Calculated properties

Within BEEF-vdW, As substituting for Si in CaRh2GaSi [I4mm] (1 in 5) is found to have a density of states N(E) averaged over approximately EF ± 0.4 eV of 0.392 states/eV per atom.